Calculated properties

Calculations on the band of the skeletal bend at CH bonded to Al and two C (mixed with the skeletal bend at CH bonded to two C; one mode per cell) at the reacting site after the step RuCp2 → Ru(C5H5)* + C5H5* on bare Al(111) (1.1 nm² cell) with rev-vdW-DF2 (remark: such values missed their lab check in r2SCAN+rVV10; the product may have lower forms) yield a vibrational frequency in the harmonic approximation of 565 1/cm. With PBEsol on r²SCAN+rVV10 geometries, we obtain for a free-standing (111) slab of polar orthorhombic (Pca21) ZrO₂ with 6 cation layers (polar axis c, 1×2 cell, with 2 × (OH⁻ added on the positive face and H⁺ added on the negative face), doped with 2 La for Zr and 1 O vacancy per 92 Å² cell, dopants in the outermost cation layer at the polarization's positive face) (remark: not checked against measurements; sensitive to the arrangement of H) a vacuum-level step change ΔΔE_vac (doped minus undoped, positive minus negative side of the polarisation) of -0.16 eV. With r²SCAN, we obtain for the fluorine-magnesium pair (Fᵢ–Mg_Si) in 4H-SiC (P6₃mc) (4H polytype, charge 0, Cs symmetry, local vibrational mode: the 4th highest of 6, mostly of atoms other than the defect's F and Mg, in a phonon gap) a kinetic energy fraction of the mode localized on a C neighbor at 2.02 Å from the defect Mg of 0.31, a kinetic energy fraction of the mode localized on a C neighbor at 2.01 Å from the defect Mg of 0.23, a kinetic energy fraction of the mode localized on a C neighbor at 2.29 Å from the defect Mg of 0.09, a kinetic energy fraction of the mode localized on the larger contributor of the 2 Si neighbors at 2.55 Å from the defect Mg of 0.04, a fractional contribution of the defect's magnesium atom to the kinetic energy of the mode of 0.04 and a fraction of the mode's kinetic energy on a Si atom 2.55 Å from the defect's Mg atom (smaller fraction of 2 such atoms) of 0.03. With r²SCAN ΔSCF, we obtain for an O atom (of a hydroxyl; neighbours Ga at 1.85 Å (which has 4 O), Zn at 1.97 Å (4 O); H at 0.996 Å; 1.0 Å from the defect) at interstitial H (charge -1; as a hydroxyl; nearest metals Ga at 2.3 Å, Zn at 2.5 Å, Ga at 2.5 Å, Ga at 2.8 Å and Zn at 3.0 Å) in amorphous phase of In-Ga-Zn-O with 1:1:2 cation stoichiometry (remark: a learned potential made the glass; metals trap two of the electrons, and in HSE06 such forms are almost never as stable as charge +1; includes a lasting rearrangement of the glass; without the cell's charged background, about 0.2 eV higher per unit of positive charge) an O 1s core-level shift (CLS) from the mean O binding energy in the pristine film of 1.14 eV. With PBE0-D3(BJ)/SMD//B3LYP-D4, we obtain for the aqueous reaction H2O + Si(OH)3(Ge(SiH3)3) → Si(OH)4 + GeH(SiH3)3 (undissociated molecules at 1 mol/L in pure water, no explicit solvent) (remark: checked against only a few measurements) a reaction free energy at 25 °C of -83.9 kJ mol⁻¹. With HSE06 on r²SCAN geometries, we obtain for Ru on an interstitial site at the Frank sessile partial dislocation of interstitial type in Si (Fd-3m) (Burgers vector 1/3⟨111⟩, line along ⟨110⟩, fault plane (111), core structure: 5/7 ring, with every atom fourfold, one defect per 15.4 Å of line) (remark: the same calculation in r2SCAN missed its lab check) a defect–dislocation binding energy at E_F = E_V + 0.19 eV, positive for attraction of 1.14 eV and a defect–dislocation binding energy at E_F = E_V + 0.8 eV, positive for attraction of 1.14 eV. With binary-encounter-Bethe (BEB) theory on G0W0 levels//ωB97X-D3(BJ), we obtain for gaseous Si(NEt2)(OMe)2 (name: (diethylamido)dimethoxosilicon) (remark: this method missed its lab check) a peak total electron-impact ionisation cross-section of 27.1 Å². Calculations on the hydrogen-fluorine pair (Hᵢ–F_O) in hafnon (HfSiO₄) (charge +1, spin 1/2, about C1 symmetry, nucleus: Hf with 8 O at 2.11 to 2.27 Å, 4.11 Å from the atom with the most spin) with HSE (remark: this charge is never the stable one; the isotropic part lacks core polarization) yield a smallest-magnitude principal value of the ¹⁷⁷Hf hyperfine tensor of 6.83 MHz, a hafnium-177 hyperfine interaction tensor eigenvalue with the middle absolute value of 6.85 MHz and a principal component of A(¹⁷⁷Hf) with the largest absolute value of 9.36 MHz. Calculations on a loss peak (mostly the O-H stretch of hydrogen-bonded OH bonded to Si) in the infrared difference spectrum (after less before, reacting groups only, field normal to the surface, 20 cm-1 line width) of the step O-MoCl4* + N2H4 → O-MoCl3(NHNH2)* + HCl (earlier: MoCl5 binds at O-H and loses Cl as HCl) on α-cristobalite SiO2(101) with 4.9 single silanols per nm² (1.6 nm² cell) with r²SCAN+rVV10 (remark: such values missed their lab check in r2SCAN+rVV10; the product may have lower forms) yield a vibrational frequency in the harmonic approximation of 3635 1/cm. With ωB97M-V/SMD//B3LYP-D4, we obtain for intermediate 2 of the aqueous Ga(OH)₂(H₂O)-AsH₂ + HF reaction (Ga-As bond breaking, cluster model of GaAs) (3 further explicit waters, etchant at 1 mol/L, a path on which the metal first binds the new group; at this point: with the bond whole and a new group other than water on the metal) a WBI of the Ga–As bond to the leaving group of 0.41 and an IAO atomic charge on the departing As atom of 0.28 e. Calculations on InGaZnO4 (R3m) with Br on 1.56% of the O sites (7.7×10²⁰ cm⁻³) (crystal with Ga and Zn in separate layers, periodic array of neutral dopants, site beside 1 Ga and 3 Zn, at the undoped r2SCAN lattice, no spin-orbit coupling) with LAK on r²SCAN geometries (remark: not checked against measurements) yield a doping-induced valence band edge shift (aligned at the host cores) of -0.084 eV, a band-unfolding weight of the VBM state of 88 %, an atom-projected weight of Br at the valence band edge E_V of 1.0 %, an E_C(doped) − E_C(undoped) with the host cores aligned of 0.005 eV, a remaining spectral weight at the bottom of the conduction band of 98 % and a Br contribution to the conduction band minimum of 0.5 %. Calculations on a heterobilayer of PtSSe over ZrS₂, stacked AbC BaC, with atomic planes Se, Pt, S from the bottom up in the upper layer (sites lettered from the bottom, anions in capitals, strained to a common lattice) with HSE06 on r²SCAN+rVV10 geometries (remark: not checked against measurements) yield a VBM energy at 0.41 of the way from Γ to K, with the vacuum level above the slab set to zero of -6.961 eV, a VBM weight on layer 1 from the bottom of 2 %, a VBM weight on layer 2 from the bottom of 98 %, an E_CBM(M) − E_vac (top side) of -6.022 eV, a proportion of the conduction-band-edge state localised in layer 1 from the bottom of 99 % and a proportion of the conduction-band-edge state localised in layer 2 from the bottom of 1 %. Calculations on B at a vacancy trap on the Al sublattice of PtAl₂ (Fm-3m) (B next to 3 Pt and 3 Al) with PBEsol on rescaled r²SCAN geometries (remark: not checked against measurements; the lowest interstitial has a host atom off its site, which may take a high barrier to reach; in the undisturbed crystal it would dissolve less, bind to vacancies much more strongly and perhaps move faster) yield a ZPE-uncorrected E_bind(B_i–vacancy) with attraction taken as positive of 1.00 eV and a vacancy trap binding energy for the boron interstitial (attraction positive, r2SCAN ZPVE included) of 1.01 eV. Calculations on a surface Ta atom (bonded to 10 Ta, and to Cl of the adsorbate; level with the adsorbate-free surface's top heavy atom; one of 3 alike) beside reacted SiMe3Cl (split into C3H9Si (on Ta) and Cl (on Ta)) on Ta(110) (clean surface) (coverage 0.81 per nm²) with PBEsol ΔSCF on r²SCAN+rVV10 geometries (remark: its lab check passed, but had no case like this; other products may be lower) yield a BE(Ta 4f7/2) relative to the Fermi edge with single-line experimental calibration of 22.02 eV and a Ta 4f7/2 core-level shift with respect to the substrate line of 0.46 eV. Calculations on Co on Ge's site in diamond-cubic Ge (Fd-3m) (neutral, 1 unpaired electron, 1e20 defects/cm³) with HSE06 (partly with r²SCAN force constants) + T-matrix and Boltzmann transport (remark: the same calculation in r2SCAN missed its lab check; leaves out scattering by the defect's spin or reorientation; from a small supercell, whose images affect the defect strongly) yield a mean phonon-defect scattering rate τ⁻¹ at a frequency of 0.5 THz of 0.18 ns⁻¹, a mean phonon-defect scattering rate τ⁻¹ at a frequency of 1 THz of 4.1 ns⁻¹, a mean phonon-defect scattering rate τ⁻¹ at a frequency of 1.5 THz of 65 ns⁻¹, a mean phonon-defect scattering rate τ⁻¹ at a frequency of 2 THz of 66 ns⁻¹, a mean phonon-defect scattering rate τ⁻¹ at a frequency of 3 THz of 58 ns⁻¹ and a mean phonon-defect scattering rate τ⁻¹ at a frequency of 4 THz of 31 ns⁻¹. With RPBE at r²SCAN's lattice, we obtain for the vacancy-boron pair (v_N–B_Al) in w-AlN (charge -1, C1 symmetry) a mean B–N distance (defect B to 2 N neighbours) of 1.542 Å. Calculations on the reaction Ir(hfac)(CO)2(g) + 5 HCOOH(g) → Ir(s) + 2 CO2(g) + 10 CO(g) + 5/2 H2(g) + 6 HF(g) (hfac: hexafluoroacetylacetonate) with CCSD(T) with measured sublimation enthalpies yield a Δ_rH(298 K) of 2.43 eV. Calculations on a hydroxyl's O at interstitial H (charge +1) in amorphous InGaZnO4 (cooled at 3 K/ps) with LAK with a full core hole on r²SCAN geometries (remark: such values missed their lab check; a learned potential made the glass; some sites include a lasting rearrangement of the glass) yield an O K-edge XAS centroid (528–548 eV, 1 eV broadening, calibrated to the measured ZnO peak), averaged over the 3 sites bonded to 1 In and 1 Zn of 539.29 eV, an O K-edge XAS centroid (528–548 eV, 1 eV broadening, calibrated to the measured ZnO peak), averaged over the 4 sites bonded to 1 In and 2 Zn of 539.39 eV, a shift in the O K-edge absorption threshold from that of the same atom with no defect, average of 33 sites of 1.84 eV, a lowest value over 33 sites of the oxygen K-edge X-ray absorption onset shift, referenced to the same atom without the defect of 0.97 eV, a shift in the O K-edge onset energy relative to the same atom in the defect-free structure, highest value among 33 sites of 2.86 eV and a 1σ spread in the O K-edge onset shift across 33 sites of 0.36 eV. With RPBE//rev-vdW-DF2, we obtain for the reaction Ni(acac)2* → Ni(acac)* + acac* on Ni/Si-terminated NiSi(111) precovered with 2.6 Si per nm² (1.54 nm² cell, acac: acetylacetonate) (remark: DFT didn't follow the whole path; it binds differently on the clean surface; the clean surface's value is doubtful; the top lies below the separated reactants or products) a ΔΔE_TS (covered − clean, each vs. gas phase) of 0.31 eV. With r²SCAN, we obtain for Ce-substituted anatase TiO₂ (I41/amd) ([Ce] = 4.6×10²⁰ cm⁻³, 1.56% of Ti sites) (periodic array of neutral dopants, at the undoped r2SCAN lattice, no spin-orbit coupling) (remark: not checked against measurements) a mean energy of the Ce f level in the conduction band (above the valence band edge) of 3.08 eV, a bottom of the Ce f level in the conduction band (above the valence band edge) of 2.81 eV, a top of the Ce f level in the conduction band (above the valence band edge) of 3.30 eV, a filling of the Ce f level in the conduction band of 0.0 % and a share on Ce of the Ce f level in the conduction band of 73 %. Calculations on an O atom (bonded to 1 In, 1 Ga and 1 Zn at 1.83 to 2.09 Å) in amorphous phase of In-Ga-Zn-O with 4:1:1 cation stoichiometry (defect-free, quenched sample 7) with LAK on r²SCAN geometries (remark: such values missed their lab check; a learned potential made the glass) yield a ¹⁷O NMR quadrupolar coupling parameter C_Q of 4.33 MHz. With DD-r²SCAN, we obtain for a substitutional molybdenum impurity at the tin site (Mo_Sn) in cassiterite (SnO₂) (net spin 0 μB at charge +2 and 1 μB at charge +1) a configuration coordinate displacement ΔQ for the +2/+1 transition of 1.92 amu^½ Å and a maximum displacement of any atom between the q = +2 and q = +1 geometries of 0.10 Å. Calculations on Si on O's site in MgZnO2 (Pmc21) (an ordered alloy, on the 2a site with 2 Mg + 2 Zn neighbours at a mean 1.98 Å) with r²SCAN with HSE06 band edges (remark: an unsure finite-size correction; a charge may not be stable) yield a no-phonon line energy for hole trapping by the defect in charge state +3 of 2.51 eV, a reorganisation energy λ for hole capture by a centre of charge +3 of 1.09 eV, an average phonon energy for hole capture in charge state +3 of 49 meV, a Huang–Rhys factor S (lower bound, hole capture, q = +3) of 22.4, a classical barrier for nonradiative hole capture in charge state +3 of 0.47 eV and a 300 K emission peak width (FWHM) for capture of a VBM hole by the +3 charge state of 0.63 eV. With DD-RSH-CAM, we obtain for interstitial P in rhombohedral BaTiO3 (R3m) (remark: a lower state may be missing; this method missed its lab check) an E(+3/+2) - E_VBM of 4.04 eV, an E_CBM - E(+3/+2) of 1.15 eV, an E(+2/-1) - E_VBM of 4.46 eV and an E_CBM - E(+2/-1) of 0.73 eV. Calculations on a Ga atom (neighbours O at 1.87, 1.92, 2.13 and 2.18 Å; H at 1.55 Å; nearest metal Ga at 2.87 Å; 1.55 Å from the defect) at an O vacancy holding one H (charge +1; as H on metal; the missing O was bonded to 2 In and 1 Ga; nearest metals Ga at 1.9 Å, In at 2.7 Å, Ga at 3.0 Å, Ga at 3.2 Å and In at 3.2 Å) in amorphous In-Ga oxide (In:Ga = 1:2) with r²SCAN ΔSCF (remark: not checked against measurements; a learned potential made the glass; without the cell's charged background, about 0.2 eV higher per unit of positive charge) yield a Ga 2p core-level shift (CLS) from the mean Ga binding energy in the pristine film of 0.09 eV. With r²SCAN+rVV10//rev-vdW-DF2, we obtain for the W(C₂H₅)Cl₅* + H* → WCl₅* + C₂H₆* step on the (110) surface of W (remark: this method puts whole depositions too far uphill) an energy of reaction with all species adsorbed separately of -2.69 eV. Calculations on the reaction Si3H8* → SiH3SiHSiH3* + H* on Co/Si-terminated CoSi(100) precovered with 1.3 iPr-amd per nm² (1.56 nm² cell, iPr-amd: N,N'-diisopropylacetamidinate) with harmonic transition-state theory on RPBE//rev-vdW-DF2 yield a lg(k_rev/s⁻¹) at 300 °C, site-normalised, unit coverages of 12.7 and a decadic logarithm of the reactive sticking coefficient at 300 °C in the absence of blocking by the layer of 0.0. Calculations on the vacancy-phosphorus pair (v_In–P_In) in zinc-blende InP (charge -1) with r²SCAN yield a net atomic charge from Bader analysis for one P atom 1.1 Å from the center of the defect of -0.36 e, a net atomic charge from Bader analysis for one P atom 2.1 Å from the center of the defect of 0.04 e, a ⟨q_Bader⟩ over 2 P atoms at 3.0 Å from the defect centre of -0.65 e, a ⟨q_Bader⟩ over 2 P atoms at 3.1 Å from the defect centre of -0.56 e, a ⟨q_Bader⟩ over 2 In atoms at 3.4 Å from the defect centre of 0.81 e and a ⟨q_Bader⟩ over 2 In atoms at 3.5 Å from the defect centre of 0.79 e. Calculations on C6H8 (1,3-cyclohexadiene) adsorbed on Mo(110) precovered by 1.7 C₆H₆ per nm² (1.75 nm² cell, chd: 1,3-cyclohexadiene) with optB88-vdW//rev-vdW-DF2 (remark: the same calculation in rev-vdW-DF2 missed its lab check on clean surfaces; the clean surface's cell may differ in width) yield an adsorption energy difference from the bare surface (positive if weaker) of 0.14 eV. Calculations on the etch step (*Si)2SiCl2 + Cl2(g) → (*Si)SiCl3 + *SiCl (Cl2 breaking the Si-Si back bond; once the site has reacted with 1 Cl2) on Si₀.₅Ge₀.₅(100)-(2×1):Cl (one Cl per dimer atom) (at the Si that starts bonded to Cl at 2.04, Cl at 2.06, Si at 2.33 and Si at 2.33 Å, whose 2.33 Å bond breaks, 1.22 nm² cell) with HSE06-D3(BJ)//r²SCAN+rVV10 (remark: includes the strain of a crowded layer; its k-points omit Γ, so the gap may be too wide; one random arrangement of the alloy) yield a calculated initial thin-slab band gap including surface states of 1.84 eV, a slab HOMO energy vs. vacuum before the reaction step of -6.57 eV, a vacuum-referenced lowest unoccupied eigenvalue of the slab prior to the step of -4.73 eV, a calculated electronic gap of the thin slab model at the TS geometry, counting surface states of 1.19 eV and a calculated electronic band gap of the product-adsorbed thin slab, with surface states included of 2.04 eV. Calculations on gaseous MoCl2(NH2) (name: amidodichloromolybdenum) with G0W0@ωB97X-D3(BJ)//ωB97X-D3(BJ) (remark: not checked against measurements) yield an ionization energy of occupied level 13, counted from the highest, degenerate levels grouped of 13.4 eV, an ionization energy of occupied level 14, counted from the highest, degenerate levels grouped of 14.8 eV, an ionization energy of occupied level 15, counted from the highest, degenerate levels grouped of 17.5 eV, an ionization energy of occupied level 16, counted from the highest, degenerate levels grouped of 24.2 eV and an ionization energy of occupied level 17, counted from the highest, degenerate levels grouped of 27.0 eV. Calculations on the zirconium-germanium pair (Zr_Y–Ge_Y) in cubic Y₂O₃ (Ia-3) (charge +1, spin 1/2, on the Y site with 6 O at a mean 2.28 Å and the Y site with 6 O at a mean 2.28 Å, about C1 symmetry, nucleus: Zr with 6 O at 2.00 to 2.21 Å, part of the defect, 3.87 Å from the atom with the most spin) with r²SCAN on HSE06 geometries (remark: this charge is never the stable one) yield a C_Q(⁹¹Zr) of -42.7 MHz and a N↑ − N↓ in the atom's Voronoi cell of 0.006 electrons.